DFT results

[r2SCAN+rVV10] TlCoS4 in P-1, no. 2: E_form = -0.27 eV/atom
[r2SCAN+U] SrZnNi2F8 in Cmmm, no. 65: E_form = -2.78 eV/atom